Computed values

low-density amorphous InGaZnO4 (5.53 g/cm³), O atom (bonded to 1 Ga and 2 Zn at 1.81 to 1.94 Å), defect-free, quenched sample 4 by LAK on r²SCAN geometries (remark: such values missed their lab check; a learned potential made the glass; the sign means little, as η is near 1) → quadrupole coupling C_Q of ¹⁷O -3.57 MHz